Compound	Symmetry	Case	Method	Cell volume per atom [Å^3/atom]
WMoS3Se	#8	+1.5% biaxial strain in the (100) plane	PBE+D3(BJ)	18
Sr2TiSnO6	#123	at 4 GPa	rigid-ion Morse (force field)	12